Computed values

| formula | system | functional | remark | shortest Ti–Si bond [angstrom] | maximum bond distance r_max(Ti–Si) [angstrom] | r(Ti_surf–O_ads) [angstrom] |
|---|---|---|---|---|---|---|
| clean C54-TiSi₂(001) slab | surface Ti atom (bonded to 8 Si, and to O of the adsorbate; level with the adsorbate-free surface's top heavy atom) beside intact adsorbed H2O, adsorbate coverage of 0.64 per nm² | r2SCAN+rVV10 | the thin slab distorts; the surface is metastable, as it has a lower form | 2.56 | 2.91 | 2.20 |